First-principles data

When Mg4Pt2GaAl (space group P-6m2) is calculated with r2SCAN, the reflectance (450 nm) is 53 %, the reflectance (550 nm) is 56 %, the reflectance (633 nm) is 51 % and the reflectance (650 nm) is 51 %.
We ran r2SCAN on CeZnN₂ (space group R-3m) and found that its mean Bader basin volume (Ce) is 16.9 Å³, its mean Bader basin volume (Zn) is 18.9 Å³ and its mean Bader basin volume (N) is 16.0 Å³.
We ran r2SCAN+rVV10 on C₄H₂Cl₂N₄O₂ (space group C2/c) and found that its nearest neighbours (H–N) is 1.01 Å, its nearest neighbours (O–N) is 1.23 Å, its nearest neighbours (C–N) is 1.30 Å, its nearest neighbours (C–C) is 1.40 Å and its nearest neighbours (C–Cl) is 1.71 Å.
We ran r2SCAN on the 193Ir Mössbauer spectrum of Sc5RuIr4 (space group P4/mmm) and found that its mean isomer shift against Ir metal is 1.10 mm/s.
When V₂PtGe (space group P4/mmm) is calculated with r2SCAN, the formation energy is -0.50 eV per atom.
We ran r2SCAN+U on CrSbO₅ (space group C2/c) and found that its elastic constant (C46) is 6.7 GPa.
We ran r2SCAN+rVV10 on NiCoTe₂ (space group Ibam) and found that its mean Bader charge (Ni) is 0.05 e, its mean Bader charge (Co) is 0.24 e and its mean Bader charge (Te) is -0.15 e.
When Sr₂SiSe₂S₂ (space group P2₁/m) is calculated with r2SCAN+rVV10, the mean Bader basin volume (Sr) is 19.1 Å³, the mean Bader basin volume (Si) is 6.5 Å³, the mean Bader basin volume (Se) is 37.4 Å³ and the mean Bader basin volume (S) is 29.7 Å³.
When FrCuAlF6 (space group Imma) is calculated with r2SCAN, the net magnetic moment is 0.00 μB per atom.
When Ca₃Pd₄In₂ (space group C2/m) is calculated with r2SCAN, the colour CIELAB (L*) is 79, the colour CIELAB (a*) is 0.00, the colour CIELAB (b*) is 8 and the colour CIELAB (C*) is 8.
When SmCo₂In (space group Pmma) is calculated with r2SCAN, the volume is 18.7 Å³ per atom.
When LiGaUBr₆ (space group P-31c) is calculated with r2SCAN+U, the sizes of spin moments (with spin-orbit coupling, U) is 1.83 μB and the net spin moment (with spin-orbit coupling) is 1.90 μB per formula unit.